DFT results

ordered Cs0.5Rb0.5InO2 [I-4, no. 82] by MACE-MPA-0 (machine-learned potential) => atomic volume 21.2 Å3/atom
InGa3NAs3 [Pm, no. 6], +2% isotropic strain within the (010) plane by HSEsol => atomic volume 20.7 Å3/atom
YHfAl [P4/nmm, no. 129] by optB88-vdW => atomic volume 24.2 Å3/atom
ordered Ti3Al0.5In0.5N [Fm-3m, no. 225] by LAK => atomic volume 14.7 Å3/atom